DFT results

Q: What does ωB97X-D3(BJ) give for gaseous Co(tmeda) (name: (tetramethylethylenediamine)cobalt) (remark: a ground state's spin is unsure)?
A: The Hirshfeld charge on the Co atom is -0.31 e, the Hirshfeld charge on the tetramethylethylenediamine ligand is 0.31 e, the Hirshfeld spin population on the Co atom is 2.82 and the Hirshfeld spin population on the tetramethylethylenediamine ligand is 0.18.

Task: estimate the ωB97X-D3(BJ) result for gaseous CoCl2(OH2)⁻ (triplet, in loosely held pieces, anion of: aquadichlorocobalt).
Answer: Hirshfeld charge on the Co atom -0.07 e, Hirshfeld charge on each Cl atom -0.42 e, Hirshfeld spin population on the Co atom 1.93 and Hirshfeld spin population on each Cl atom 0.04

Q: What does ωB97X-D3(BJ) give for gaseous CoH(CO)2⁻ (doublet, anion of: dicarbonylhydridocobalt)?
A: The Hirshfeld charge on the Co atom is -0.18 e, the Hirshfeld charge on the H atom is -0.25 e, the Hirshfeld charge on each carbonyl ligand is -0.29 e, the Hirshfeld spin population on the Co atom is 1.27, the Hirshfeld spin population on the H atom is 0.00 and the Hirshfeld spin population on each carbonyl ligand is -0.14.

Q: What does ωB97X-D3(BJ) give for gaseous Co(MeCp)2⁺ (singlet, cation of: bis(methylcyclopentadienyl)cobalt)?
A: The Hirshfeld charge on the Co atom is 0.18 e and the Hirshfeld charge on each methylcyclopentadienyl ligand is 0.41 e.

Q: What does ωB97X-D3(BJ) give for gaseous Co(CO)(NO)(SMe2)⁻ (doublet, anion of: carbonyl(dimethyl sulfide)(nitrosyl)cobalt)?
A: The Hirshfeld charge on the Co atom is -0.20 e, the Hirshfeld charge on the carbonyl ligand is -0.41 e, the Hirshfeld charge on the nitrosyl ligand is -0.47 e, the Hirshfeld charge on the dimethyl sulfide ligand is 0.07 e, the Hirshfeld spin population on the Co atom is -0.95 and the Hirshfeld spin population on the carbonyl ligand is 0.43.

Q: What does ωB97X-D3(BJ) give for gaseous Co(SiH3)(CO)2 (name: dicarbonyl(silyl)cobalt) (remark: a ground state's spin is unsure)?
A: The Hirshfeld charge on the Co atom is 0.12 e, the Hirshfeld charge on the silyl ligand is -0.24 e, the least positive Hirshfeld charge on one carbonyl ligand is 0.05 e, the most positive Hirshfeld charge on one carbonyl ligand is 0.06 e, the Hirshfeld spin population on the Co atom is 1.96 and the Hirshfeld spin population on the silyl ligand is 0.04.

Task: estimate the ωB97X-D3(BJ) result for gaseous Co(CO) (name: carbonylcobalt).
Answer: Hirshfeld charge on the Co atom 0.10 e, Hirshfeld charge on the carbonyl ligand -0.10 e, Hirshfeld spin population on the Co atom 1.14 and Hirshfeld spin population on the carbonyl ligand -0.14

Task: estimate the ωB97X-D3(BJ) result for gaseous Co(allyl)(CO)2 (name: (allyl)dicarbonylcobalt).
Answer: Hirshfeld charge on the Co atom -0.01 e, Hirshfeld charge on the allyl ligand 0.04 e and Hirshfeld charge on each carbonyl ligand -0.01 e

Q: What does ωB97X-D3(BJ) give for gaseous Co(C2H4)⁺ (triplet, cation of: (ethylene)cobalt)?
A: The Hirshfeld charge on the Co atom is 0.69 e, the Hirshfeld charge on the ethylene ligand is 0.31 e, the Hirshfeld spin population on the Co atom is 2.01 and the Hirshfeld spin population on the ethylene ligand is -0.01.

Q: What does ωB97X-D3(BJ) give for gaseous CoCp(CNMe)⁺ (quartet, cation of: (cyclopentadienyl)(methyl isocyanide)cobalt)?
A: The Hirshfeld charge on the Co atom is 0.43 e, the Hirshfeld charge on the cyclopentadienyl ligand is 0.19 e, the Hirshfeld charge on the methyl isocyanide ligand is 0.38 e, the Hirshfeld spin population on the Co atom is 2.56, the Hirshfeld spin population on the cyclopentadienyl ligand is 0.39 and the Hirshfeld spin population on the methyl isocyanide ligand is 0.05.

Task: estimate the ωB97X-D3(BJ) result for gaseous CoS2⁻ (quintet, anion of: cobalt disulfide) (remark: a ground state's spin is unsure).
Answer: Hirshfeld charge on the Co atom 0.15 e, Hirshfeld charge on each S atom -0.58 e, Hirshfeld spin population on the Co atom 2.77 and Hirshfeld spin population on each S atom 0.62

Q: What does ωB97X-D3(BJ) give for gaseous CoH(CO)3 (name: tricarbonylhydridocobalt)?
A: The Hirshfeld charge on the Co atom is -0.05 e, the Hirshfeld charge on the H atom is -0.05 e and the Hirshfeld charge on each carbonyl ligand is 0.02 e.

Q: What does ωB97X-D3(BJ) give for gaseous Co(tBu-dad)⁺ (triplet, cation of: (1,4-di-tert-butyl-1,4-diazabutadiene)cobalt)?
A: The Hirshfeld charge on the Co atom is 0.35 e, the Hirshfeld charge on the 1,4-di-tert-butyl-1,4-diazabutadiene ligand is 0.65 e, the Hirshfeld spin population on the Co atom is 1.96 and the Hirshfeld spin population on the 1,4-di-tert-butyl-1,4-diazabutadiene ligand is 0.04.

Q: What does ωB97X-D3(BJ) give for gaseous CoCl2(SMe2)⁻ (triplet, anion of: dichloro(dimethyl sulfide)cobalt)?
A: The Hirshfeld charge on the Co atom is -0.09 e, the Hirshfeld charge on each Cl atom is -0.47 e, the Hirshfeld charge on the dimethyl sulfide ligand is 0.03 e, the Hirshfeld spin population on the Co atom is 1.90, the Hirshfeld spin population on each Cl atom is 0.04 and the Hirshfeld spin population on the dimethyl sulfide ligand is 0.01.

Q: What does ωB97X-D3(BJ) give for gaseous CoH2F (name: fluorodihydridocobalt) (remark: a ground state's spin is unsure; a species has a lower, rearranged form)?
A: The Hirshfeld charge on the Co atom is 0.33 e, the Hirshfeld charge on each H atom is -0.03 e and the Hirshfeld charge on the F atom is -0.27 e.

Q: What does ωB97X-D3(BJ) give for gaseous Co(OAc)2⁺ (triplet, cation of: bis(acetato)cobalt)?
A: The Hirshfeld charge on the Co atom is 0.69 e, the Hirshfeld charge on each acetato ligand is 0.16 e, the Hirshfeld spin population on the Co atom is 2.01 and the Hirshfeld spin population on each acetato ligand is -0.01.

Q: What does ωB97X-D3(BJ) give for gaseous CoH(CO)2⁺ (doublet, cation of: dicarbonylhydridocobalt)?
A: The Hirshfeld charge on the Co atom is 0.45 e, the Hirshfeld charge on the H atom is 0.03 e, the Hirshfeld charge on each carbonyl ligand is 0.26 e, the Hirshfeld spin population on the Co atom is 1.11, the Hirshfeld spin population on the H atom is -0.08 and the Hirshfeld spin population on each carbonyl ligand is -0.02.

Task: estimate the ωB97X-D3(BJ) result for gaseous Co(allyl)(CO)3 (name: (allyl)tricarbonylcobalt).
Answer: Hirshfeld charge on the Co atom -0.02 e, Hirshfeld charge on the allyl ligand 0.01 e and Hirshfeld charge on each carbonyl ligand 0.00 e

Task: estimate the ωB97X-D3(BJ) result for gaseous CoCl2(OH)⁺ (quartet, rearranged, cation of: dichloro(hydroxo)cobalt).
Answer: Hirshfeld charge on the Co atom 0.71 e, least positive Hirshfeld charge on one Cl atom -0.09 e, most positive Hirshfeld charge on one Cl atom 0.23 e, Hirshfeld spin population on the Co atom 2.75, lowest Hirshfeld spin population on one Cl atom 0.01 and highest Hirshfeld spin population on one Cl atom 0.21

Q: What does ωB97X-D3(BJ) give for gaseous Co(CO)2(NO)(N2)⁻ (doublet, in loosely held pieces, anion of: dicarbonyl(dinitrogen)(nitrosyl)cobalt)?
A: The Hirshfeld charge on the Co atom is -0.13 e and the Hirshfeld spin population on the Co atom is -0.75.

Task: estimate the ωB97X-D3(BJ) result for gaseous CoClBr2 (name: dibromochlorocobalt).
Answer: Hirshfeld charge on the Co atom 0.34 e, Hirshfeld charge on the Cl atom -0.14 e, Hirshfeld charge on each Br atom -0.10 e, Hirshfeld spin population on the Co atom 2.87, Hirshfeld spin population on the Cl atom 0.35 and Hirshfeld spin population on each Br atom 0.39

Q: What does ωB97X-D3(BJ) give for gaseous Co(CO)2(NO)(NH3)⁻ (doublet, anion of: amminedicarbonyl(nitrosyl)cobalt) (remark: the ion is at best metastable)?
A: The Hirshfeld charge on the Co atom is -0.12 e, the Hirshfeld charge on each carbonyl ligand is -0.28 e, the Hirshfeld charge on the nitrosyl ligand is -0.45 e, the Hirshfeld charge on the ammine ligand is 0.12 e, the Hirshfeld spin population on the Co atom is -0.93 and the Hirshfeld spin population on each carbonyl ligand is 0.20.

Task: estimate the ωB97X-D3(BJ) result for gaseous Co(CO)(NO)(CNMe)⁻ (doublet, anion of: carbonyl(methyl isocyanide)(nitrosyl)cobalt).
Answer: Hirshfeld charge on the Co atom -0.09 e, Hirshfeld charge on the carbonyl ligand -0.22 e, Hirshfeld charge on the nitrosyl ligand -0.38 e, Hirshfeld charge on the methyl isocyanide ligand -0.31 e, Hirshfeld spin population on the Co atom -1.01 and Hirshfeld spin population on the carbonyl ligand 0.21

Task: estimate the ωB97X-D3(BJ) result for gaseous CoCp(CNMe) (name: (cyclopentadienyl)(methyl isocyanide)cobalt).
Answer: Hirshfeld charge on the Co atom 0.10 e, Hirshfeld charge on the cyclopentadienyl ligand -0.22 e, Hirshfeld charge on the methyl isocyanide ligand 0.12 e, Hirshfeld spin population on the Co atom 1.88, Hirshfeld spin population on the cyclopentadienyl ligand 0.11 and Hirshfeld spin population on the methyl isocyanide ligand 0.01

Q: What does ωB97X-D3(BJ) give for gaseous CoI3⁻ (quartet, anion of: cobalt triiodide)?
A: The Hirshfeld charge on the Co atom is 0.16 e, the Hirshfeld charge on each I atom is -0.39 e, the Hirshfeld spin population on the Co atom is 2.65 and the Hirshfeld spin population on each I atom is 0.12.

Q: What does ωB97X-D3(BJ) give for gaseous Co(CO)2(NO)(PH3)⁺ (doublet, cation of: dicarbonyl(nitrosyl)(phosphine)cobalt)?
A: The Hirshfeld charge on the Co atom is 0.14 e, the Hirshfeld charge on each carbonyl ligand is 0.16 e, the Hirshfeld charge on the nitrosyl ligand is 0.18 e, the Hirshfeld charge on the phosphine ligand is 0.37 e, the Hirshfeld spin population on the Co atom is 1.70 and the lowest Hirshfeld spin population on one carbonyl ligand is 0.01.

Task: estimate the ωB97X-D3(BJ) result for gaseous Co(PF3)3⁺ (triplet, cation of: tris(trifluorophosphine)cobalt).
Answer: Hirshfeld charge on the Co atom 0.17 e, Hirshfeld charge on each trifluorophosphine ligand 0.28 e, Hirshfeld spin population on the Co atom 1.88 and Hirshfeld spin population on each trifluorophosphine ligand 0.04

Task: estimate the ωB97X-D3(BJ) result for gaseous CoCl2(NHMe2)⁻ (triplet, in loosely held pieces, anion of: dichloro(dimethylamine)cobalt).
Answer: Hirshfeld charge on the Co atom -0.05 e, least positive Hirshfeld charge on one Cl atom -0.43 e, most positive Hirshfeld charge on one Cl atom -0.40 e, Hirshfeld spin population on the Co atom 1.93 and Hirshfeld spin population on each Cl atom 0.04

Task: estimate the ωB97X-D3(BJ) result for gaseous Co(SiH3)⁺ (quartet, cation of: (silyl)cobalt).
Answer: Hirshfeld charge on the Co atom 0.71 e, Hirshfeld charge on the silyl ligand 0.28 e, Hirshfeld spin population on the Co atom 2.80 and Hirshfeld spin population on the silyl ligand 0.20

Task: estimate the ωB97X-D3(BJ) result for gaseous CoMe(CO)2 (name: dicarbonyl(methyl)cobalt).
Answer: Hirshfeld charge on the Co atom 0.20 e, Hirshfeld charge on the methyl ligand -0.27 e, least positive Hirshfeld charge on one carbonyl ligand 0.02 e, most positive Hirshfeld charge on one carbonyl ligand 0.04 e, Hirshfeld spin population on the Co atom 1.99 and Hirshfeld spin population on the methyl ligand 0.05

Q: What does ωB97X-D3(BJ) give for gaseous CoCl(tmeda) (name: chloro(tetramethylethylenediamine)cobalt)?
A: The Hirshfeld charge on the Co atom is -0.02 e, the Hirshfeld charge on the Cl atom is -0.41 e, the Hirshfeld charge on the tetramethylethylenediamine ligand is 0.43 e, the Hirshfeld spin population on the Co atom is 1.91, the Hirshfeld spin population on the Cl atom is 0.05 and the Hirshfeld spin population on the tetramethylethylenediamine ligand is 0.04.

Q: What does ωB97X-D3(BJ) give for gaseous CoCp(C2H4)2⁺ (doublet, cation of: (cyclopentadienyl)bis(ethylene)cobalt)?
A: The Hirshfeld charge on the Co atom is 0.20 e, the Hirshfeld charge on the cyclopentadienyl ligand is 0.31 e, the least positive Hirshfeld charge on one ethylene ligand is 0.23 e, the most positive Hirshfeld charge on one ethylene ligand is 0.26 e, the Hirshfeld spin population on the Co atom is 1.03 and the Hirshfeld spin population on the cyclopentadienyl ligand is -0.05.